Computed values

r²SCAN+U+rVV10 run on Sr3Cu2O4I2 (I4/mmm) finished: number of 3d electrons per copper atom in filled states = 9.3, Cu 3d-band center vs. VBM (occupied states) = -3.91 eV, number of 2p electrons per oxygen atom in filled states = 5.3, O 2p-band center vs. VBM (occupied states) = -2.22 eV, number of 5p electrons per iodine atom in filled states = 5.6, I 5p-band center vs. VBM (occupied states) = -1.30 eV
r²SCAN run on RbFeHfS3 (P-1) finished: number of 4p electrons per rubidium atom in filled states = 6.0, Rb 4p-band center vs. VBM (occupied states) = -11.94 eV, number of 3d electrons per iron atom in filled states = 6.6, Fe 3d-band center vs. VBM (occupied states) = -2.61 eV, number of 5d electrons per hafnium atom in filled states = 2.8, number of 3p electrons per sulfur atom in filled states = 4.8